Simulation summary

According to TASK, N_O defect near the interface between amorphous HfO2 and the amorphous SiO2 beneath it (3-coordinated site (all Hf) in amorphous HfO2, 1.3 Å away from interface 1) (remark: one site in one model; includes a wider rearrangement of the stack; the same calculation in HSE06 missed its lab check) has a +2/-1 trap level above the valence band edge of amorphous HfO2 of 1.40 eV. At the TASK level, an O vacancy near the interface of amorphous HfO2 on amorphous Al2O3 (5.0 Å into the amorphous Al2O3 from interface 1) (remark: one site in one model; the defect moves or rebonds away from this site; an unsure charge correction; a lower structure may be missing; the same calculation in HSE06 missed its lab check) shows a +2/0 trap level above the valence band edge of amorphous HfO2 of 3.42 eV.